Computed values

Ti$_{3}$SiGe$_{5}$ in C2; r²SCAN-L (remark: doubtful: it includes the strain energy of another functional's geometry); energy of mixing from TiSi2 and TiGe2 in the P6222 structure: 12.02 meV/atom